First-principles data

- Pd$_3$Y$_4$Ge [Pmm2], neutral vacant yttrium site (next to 1 Ge and 6 Pd), 32-atom cell, from the pure elements: HSE06 (remark: doubtful: it includes the strain energy of another functional's geometry) formation energy E$_f$ 2.94 eV
- Zn$_2$PdZr$_2$ [P4/mbm], neutral zirconium antisite on the zinc site, 30-atom cell, from the pure elements: WC (remark: doubtful: it includes the strain energy of another functional's geometry) formation energy E$_f$ 1.04 eV